Computed values

compound	functional	remark	result
Nb on α-Ga2O3(0001)	DFT (r2SCAN)	-	specific interfacial energy -0.88 J/m^2
AlGaAs (Al content 56.25%)–InGaP (In content 37.5%) heterointerface, (001) orientation, at the in-plane lattice constant of AlAs	HSE06 + SOC	-	conduction band discontinuity ΔEc (positive if higher in In₀.₃₇₅Ga₀.₆₂₅P) -0.137 eV; valence band discontinuity ΔEv (positive if higher in Al₀.₅₆₂₅Ga₀.₄₃₇₅As) 0.108 eV; computed bandgap of Al₀.₅₆₂₅Ga₀.₄₃₇₅As 1.948 eV; computed bandgap of In₀.₃₇₅Ga₀.₆₂₅P 1.918 eV
silver on 3C-SiC(001)	DFT (r2SCAN)	-	specific interfacial energy 1.80 J/m^2
β-Al₀.₅In₀.₂₅Ga₁.₂₅O₃–β-Al₁.₅In₀.₂₅Ga₀.₂₅O₃ heterointerface, (010) orientation, at the in-plane lattice constant of β-Al₀.₅In₀.₂₅Ga₁.₂₅O₃	a dielectric-dependent hybrid + SOC	-	conduction band discontinuity ΔEc (positive if higher in β-Al₁.₅In₀.₂₅Ga₀.₂₅O₃) 0.720 eV; computed bandgap of β-Al₀.₅In₀.₂₅Ga₁.₂₅O₃ 5.135 eV; computed bandgap of β-Al₁.₅In₀.₂₅Ga₀.₂₅O₃ 6.124 eV
crystalline W3Mo on amorphous HfO2 with 7 O/nm² between them	DFT (r2SCAN)	a learned potential made the glass	separated-electrode WF 5.618 eV; unrelaxed Wad 2.887 J/m^2
SrN₂O₆(110) (Pa3̄)/CdZnTe₂(100) (P4̄m2) [zincblende (110)] stack	r²SCAN+rVV10	-	work per unit area to separate the interface into two free surfaces 0.31 J/m^2; minimum atom–atom distance between film and substrate 2.39 angstrom; interface dipole potential -0.08 eV
lanthanum copper oxysulfide (001) (P4/nmm)/Ba₃P₂O₈(0001) (R3̄m) stack	r²SCAN+rVV10	-	work per unit area to separate the interface into two free surfaces 0.77 J/m^2; minimum atom–atom distance between film and substrate 2.06 angstrom; interface dipole potential 2.58 eV
crystalline Pt₃Nb in contact with a-Al₂O₃, with 2 O/nm² at the interface	r²SCAN with HSE06 band edges	a learned potential made the glass; doubtful	hole injection barrier 3.093 eV